DFT results

compound	symmetry	system	theory	calculated energy gap [eV]	lab value
Cu3AsSe3S	R3m	-	HSE	0.00	-
gallium monoxide	I4/mmm	-	M05-2X	5.97	-
ZrTiTe₄	P2/m	-	LDA+SOC	0.00	-
Zr3TeS3Se2	Cm	-	MN12-SX	0.71	-
Ge₂SnS₂Te	P3m1	-	HSE	0.57	-
Ti7InN2	Fm-3m	-	HSE	0.00	-
Sr₄As₂BrI	R3̄m	-	HSE	2.16	-
stannite copper manganese tin selenide	-	-	PBEsol+DMFT	0.30	Cu2MnSnSe4 (kesterite, I-4): band gap = 0.88 eV (direct)
Cu₆TaVTe₈	P4̄m2	-	HSE	1.51	-
BaHfSb₂O₈	C2/m	on the lattice of BaHfAs2O8	HSE	4.23	-
titanium arsenide	P6₃/mmc	+4.5% uniaxial strain along [11-20]	HSE	0.00	-
HgSe	R3m	on the lattice of CdSe	r²SCAN	0.00	unstrained HgSe (F-43m): band gap = 0.0 eV (zero-gap material)